{"formula": "RbPdF6", "case": "film with its surfaces parallel to the (11-20) planes, around 8 Å in thickness, indices relative to the ordered structure's axes, outermost F exchanged for Cl", "xc": "hybrid DFT (HSE06)", "calculated energy band gap [eV]": 0.00}
{"formula": "ZrCo4Ge6", "sg": "I-42m", "case": "(100) slab, t_film = 9.2 Å", "xc": "HISS", "calculated energy band gap [eV]": 0.00}
{"formula": "PoSbBr", "sg": "P3m1", "xc": "TPSS", "calculated energy band gap [eV]": 0.28}
{"formula": "Ca3Mg4Y2", "sg": "P-3m1", "case": "(0001) slab, t_film = 10.2 Å", "xc": "HISS", "calculated energy band gap [eV]": 0.00}
{"formula": "MgNi5As2", "sg": "C2/m", "xc": "hybrid DFT (HSE06)", "calculated energy band gap [eV]": 0.00}
{"formula": "ordered Sn0.5Si1.5GeC", "sg": "Fmm2", "case": "(110) slab, t_film = 7.4 Å", "xc": "DFT (LDA)", "calculated energy band gap [eV]": 0.00}
{"formula": "Y4N2Te3", "sg": "C2/m", "case": "(010) surface, 6.1 Å film", "xc": "DFT (r2SCAN)", "calculated energy band gap [eV]": 0.83}
{"formula": "CoRuPt2Ni3", "sg": "Imm2", "xc": "HISS", "calculated energy band gap [eV]": 0.00}
{"formula": "LaAg3Zn2", "sg": "P63/mmc", "case": "(10-10) slab, t_film = 11.8 Å", "xc": "hybrid DFT (HSE06)", "calculated energy band gap [eV]": 0.00}
{"formula": "Y2PtAl", "sg": "P4/mmm", "xc": "hybrid DFT (HSE06)", "calculated energy band gap [eV]": 0.00}
{"formula": "Ti3TaNb", "sg": "C2/m", "case": "(110) slab, t_film = 12.8 Å", "xc": "DFT (PBEsol)", "calculated energy band gap [eV]": 0.00}
{"formula": "V2WSi5Ge", "sg": "C2", "xc": "DFT (PBEsol)", "calculated energy band gap [eV]": 0.00}
{"formula": "Ba4SiGe7", "sg": "R3", "xc": "hybrid DFT (HSE06)", "calculated energy band gap [eV]": 0.46}
{"formula": "ordered Sr0.5Ca0.5F", "sg": "R-3m", "case": "(11-20) slab, t_film = 12.3 Å", "xc": "DFT (PBEsol)", "calculated energy band gap [eV]": 0.00}
{"formula": "Y3CuAl5", "sg": "P-62m", "case": "(10-10) slab, t_film = 18.1 Å", "xc": "DFT (PBEsol)", "calculated energy band gap [eV]": 0.00}
{"formula": "InSb5Te9", "sg": "Cm", "case": "freestanding sheet, 1L nanosheet", "xc": "HISS", "calculated energy band gap [eV]": 0.87}